When rhombohedral Ca2LaAg2Al7 intermetallic (R-3m) is calculated with hybrid DFT (HSE06) (remark: doubtful: it includes the strain energy of another functional's geometry), the formation enthalpy is -0.4 eV atom⁻¹.
We ran DFT (r2SCAN) on La4Ti3O12 (R-3) (+1.8% shear strain between [11-20] and [1-100]) (remark: doubtful) and found that its reciprocal of the direction-averaged inverse hole effective mass is 1.353 m0.
When MgCdBeSnS4 (I-4) is calculated with DFT (PBEsol), the average volume per atom is 22 A^3/atom.
We ran DFT (r2SCAN) on β-Ge3N4 (P63/m) (+3.6% shear strain between [1-100] and [11-20]) and found that its strain energy per atom is 3.919 meV/atom and its shear stress is 2.802 GPa.
We ran DFT (r2SCAN) on orthorhombic SnHgCu2Se2S2 (Fmm2) (ε_biax = -0.8% in the (001) plane) (remark: doubtful: the gap is so narrow that the bands may be crossed or inverted) and found that its calculated smallest valence-to-conduction band gap at the same k-point is 0.041 eV.
When tetragonal AgZnNbO4 (silver zinc niobium oxide) (I-4) (ε_biax = -0.75% in the (001) plane) is calculated with SG4, the strain energy per atom is 0.261 meV/atom and the average in-plane stress (σ_xx + σ_yy)/2 (tensile > 0) is -0.232 GPa.
We ran hybrid DFT (HSE06) on Tl2SnSeTe (P21/m) and found that its calculated energy gap is 0.9 eV.
When AlB2-type niobium diboride is calculated with DFT (r2SCAN), the average volume per atom is 9 A^3/atom.